formula  case  functional  remark  result
rock-salt MgO with 8 Zn for Mg in 16 formula units  one quasi-random cell, stress-free, space group P1  DD-PBE0 on r2SCAN+rVV10 geometries  not checked against measurements  computed energy band gap 4.60 eV
centrosymmetric orthorhombic Hf0.5Zr0.5O2 (Pbcn)  on a (011) polar-phase template at +2% epitaxial strain, in its own energetically favored orientation, one Hf16Zr16O64 quasirandom configuration  HSE06 on r2SCAN+rVV10 geometries  not checked against measurements  computed energy band gap 6.13 eV
rock salt AlN with Be on 12.5% of the cation sites and Zr on 12.5% of the cation sites  stress-free, one quasi-random Al36Be6Zr6N48 cell  DFT-r2SCAN  the same calculation in HSE06 missed its lab check  computed energy band gap (counting any defect levels) 2.36 eV
Pca2₁ HfO2 with Al on 6.25% and Ta on 6.25% of the cation sites  on a (001) polar-phase template at -2% epitaxial strain, in its own energetically favored orientation, one Hf28Al2Ta2O64 quasirandom configuration  HSE06 on r2SCAN+rVV10 geometries  not checked against measurements  computed energy band gap (counting any defect levels) 5.43 eV
yttrium-doped HfO2 in the polar Pca2_1 phase, Y on 6.25% of cation sites with compensating V_O on 1.56% of O sites  on a (111) polar-phase template at +2% epitaxial strain, in its own energetically favored orientation, one Hf30Y2O63 quasirandom configuration  DFT-PBEsol  not checked against measurements  computed energy band gap (counting any defect levels) 3.51 eV
a bilayer of SnSSe (Se-Sn-S from the bottom) on HfSe2 in AbC BcA stacking  sites lettered from the bottom, anions in capitals, strained to a common lattice  HSE06 on r2SCAN+rVV10 geometries  not checked against measurements  computed energy band gap 1.12 eV
Pca2₁ ZrO2 with La on 6.25% and Ta on 6.25% of the cation sites  (001) film with ε_xx = ε_yy = 0% in the film plane, one Zr28La2Ta2O64 SQS supercell, all polar units switched together via the tetragonal phase  HSE06 on r2SCAN+rVV10 geometries  -  computed energy band gap (at the transition state) 5.44 eV
anatase TiO2:Sc,P (1 Sc and 1 P at Ti sites, 16-formula-unit cell)  stress-free P1 structure, lowest-energy arrangement identified  HSE06 on r2SCAN+rVV10 geometries  not checked against measurements  computed energy band gap 3.66 eV
polar orthorhombic (Pca21) ZrO2 with Sc on 3.12% of the cation sites and Cl on 1.56% of the anion sites  zero stress, single Zr31ScO63Cl SQS cell, homogeneous polarization switching with polar and spacer layers interchanged  HSE06 on r2SCAN+rVV10 geometries  the band's highest image may be no saddle; another path to the same state is lower  computed energy band gap (at the transition state) 6.08 eV
monolayer ZrS2 on a polar monolayer of CuGaP2Se6  √3×√3 on 1×1 cells, rotated by 30°, the polar layer strained to fit, the polar layer's dipole away from ZrS2, which lies on its side without the Cu  HSE06 on r2SCAN+rVV10 geometries  not checked against measurements  computed energy band gap 1.37 eV
monoclinic (P21/c) Hf0.5Zr0.5O2 with Ho on 6.25% of the cation sites and compensating vacancies on 1.56% of the O sites  stress-free, one quasi-random Hf15Zr15Ho2O63 cell  DFT-r2SCAN  not checked against measurements; 4f levels left out  computed energy band gap (counting any defect levels) 4.18 eV
monoclinic P21/c polymorph of HfO2 doped with lanthanum (12.5% of metal sites, each cation plane normal to the polar phase's b axis filled before the adjacent one is started) and compensated by oxygen vacancies (3.12% of oxygen sites)  fully relaxed Hf28La4O62 supercell  r2SCAN+rVV10  not checked against measurements  computed energy band gap (counting any defect levels) 3.80 eV